Relaxed structures from a DFT study of the aqueous cleavage of the Si-Si bond of SiH(OSiH3)(SiH3)-SiH3 (a cluster model of silicon's native oxide) by OH⁻ with N(CH3)4⁺; 3 further explicit waters, its parts already together

They can include metastable forms and fragments. Learned potentials proposed many of the starting structures.

The reactants' complex (4 C, 29 H, 1 N, 5 O and 4 Si atoms, singlet), relaxed in B3LYP-D4 in a continuum of water:
43
pbc="F F F"
Si -2.458 1.753 -1.176
O -2.239 0.447 -0.183
Si -2.681 -0.098 1.334
Si -5.022 -0.029 1.563
Si -1.647 1.213 2.992
O 1.096 -1.934 2.286
C 1.466 1.209 -2.207
N 2.199 0.979 -0.92
C 3.307 1.979 -0.788
C 2.769 -0.409 -0.912
C 1.249 1.129 0.228
O 2.646 -4.015 -0.947
O 0.413 -3.183 0.102
O -0.899 -1.746 -1.656
H -1.672 2.903 -0.672
H -3.897 2.111 -1.208
H -1.992 1.368 -2.525
H -2.209 -1.503 1.426
H -5.689 -0.774 0.462
H -5.403 -0.645 2.862
H -5.507 1.376 1.545
H -0.168 1.067 2.959
H -2.141 0.798 4.331
H -1.986 2.646 2.781
H 0.861 -1.005 2.152
H 2.176 1.103 -3.036
H 0.668 0.463 -2.29
H 1.044 2.221 -2.191
H 3.991 1.853 -1.635
H 3.83 1.796 0.157
H 2.87 2.985 -0.796
H 3.299 -0.562 0.035
H 1.943 -1.122 -1.004
H 3.458 -0.507 -1.759
H 0.455 0.383 0.12
H 1.801 0.965 1.161
H 0.828 2.141 0.207
H 2.512 -3.998 -1.905
H 1.758 -3.705 -0.553
H 0.812 -2.406 1.429
H -0.14 -3.937 0.351
H -1.301 -1.013 -1.161
H -0.405 -2.296 -0.961

The products' complex (4 C, 29 H, 1 N, 5 O and 4 Si atoms, singlet), relaxed in B3LYP-D4 in a continuum of water:
43
pbc="F F F"
Si 1.92 0.169 -2.986
O 0.467 0.556 -2.324
Si -0.328 1.906 -1.741
Si -2.644 1.478 -1.881
Si -1.179 -2.259 -3.162
O 0.114 2.288 -0.257
C 1.132 -1.505 0.523
N 0.138 -1.487 1.644
C -1.154 -0.91 1.15
C -0.09 -2.885 2.134
C 0.663 -0.642 2.765
O -1.249 2.691 1.92
O 2.504 2.115 0.773
O 1.272 3.005 3.159
H 2.759 1.388 -3.126
H 1.717 -0.435 -4.324
H 2.623 -0.807 -2.119
H 0.002 2.987 -2.729
H -3.063 0.962 -3.216
H -3.121 0.508 -0.858
H -3.396 2.747 -1.655
H -1.904 -1.68 -2.009
H 0.222 -2.554 -2.778
H -1.203 -1.318 -4.306
H 2.721 1.174 0.847
H 1.27 -0.478 0.17
H 0.738 -2.131 -0.284
H 2.077 -1.914 0.901
H -1.87 -0.895 1.98
H -0.961 0.106 0.793
H -1.526 -1.537 0.332
H 0.865 -3.289 2.491
H -0.821 -2.853 2.951
H -0.472 -3.487 1.302
H 1.608 -1.075 3.114
H 0.825 0.374 2.389
H -0.077 -0.636 3.573
H -0.778 2.541 1.037
H -1.706 3.539 1.823
H 1.598 2.141 0.324
H -1.843 -3.526 -3.563
H 1.802 2.695 2.392
H 0.348 2.934 2.83

An intermediate (4 C, 29 H, 1 N, 5 O and 4 Si atoms, singlet), relaxed in B3LYP-D4 in a continuum of water:
43
pbc="F F F"
Si 2.33 -1.712 -0.899
O 1.466 -0.541 -0.168
Si 1.479 1.352 -0.155
Si 1.602 1.563 -2.497
Si 3.423 1.315 1.177
O 1.331 3.195 0.013
C -1.824 -2.718 -0.331
N -2.46 -1.424 -0.743
C -3.814 -1.695 -1.326
C -1.598 -0.751 -1.769
C -2.601 -0.533 0.455
O 0.564 -1.135 2.31
O 0.55 3.639 2.528
O -0.369 1.191 3.595
H 2.732 -2.747 0.094
H 1.536 -2.394 -1.959
H 3.568 -1.184 -1.535
H 0.133 1.274 0.459
H 1.795 0.292 -3.254
H 0.347 2.178 -3.022
H 2.71 2.477 -2.903
H 4.294 2.511 0.97
H 3.063 1.319 2.627
H 4.284 0.115 0.969
H 0.835 3.536 1.574
H -2.472 -3.205 0.407
H -0.844 -2.499 0.107
H -1.714 -3.349 -1.22
H -4.261 -0.739 -1.625
H -4.431 -2.184 -0.563
H -3.692 -2.349 -2.198
H -0.608 -0.59 -1.329
H -2.06 0.204 -2.041
H -1.525 -1.406 -2.645
H -3.072 0.404 0.137
H -3.227 -1.045 1.196
H -1.605 -0.337 0.865
H 0.891 -0.951 1.39
H 1.339 -1.466 2.786
H 2.12 3.699 -0.235
H -0.197 4.254 2.503
H -0.001 0.432 3.091
H -0.017 2.002 3.164

An intermediate (4 C, 29 H, 1 N, 5 O and 4 Si atoms, singlet), relaxed in B3LYP-D4 in a continuum of water:
43
pbc="F F F"
Si 1.728 2.13 -1.566
O 2.007 1.367 -0.121
Si 2.634 -0.045 0.497
Si 4.306 -0.829 -0.963
Si 0.931 -2.673 -2.081
O 1.452 -1.168 0.703
C -3.784 0.738 -0.371
N -2.421 0.118 -0.352
C -1.531 0.888 0.576
C -1.839 0.144 -1.733
C -2.523 -1.303 0.115
O 0.86 2.943 2.066
O -0.1 -1.453 2.922
O -0.087 1.098 3.916
H 0.779 3.235 -1.305
H 1.153 1.18 -2.543
H 3.005 2.669 -2.092
H 3.128 0.294 1.85
H 3.867 -0.696 -2.377
H 4.629 -2.253 -0.689
H 5.549 -0.025 -0.796
H 1.912 -3.712 -2.612
H -0.356 -3.443 -2.355
H 0.895 -1.777 -3.314
H 1.221 -1.708 -0.158
H -4.194 0.709 0.645
H -4.419 0.164 -1.057
H -3.69 1.775 -0.715
H -1.969 0.864 1.58
H -0.545 0.415 0.579
H -1.461 1.92 0.214
H -2.499 -0.422 -2.401
H -1.766 1.188 -2.06
H -0.845 -0.316 -1.699
H -1.521 -1.746 0.103
H -2.932 -1.306 1.132
H -3.188 -1.847 -0.567
H 0.537 2.266 2.705
H 1.244 2.428 1.334
H -0.997 -1.666 2.625
H 0.434 -1.386 2.092
H 0.487 1.075 4.696
H -0.093 0.167 3.575
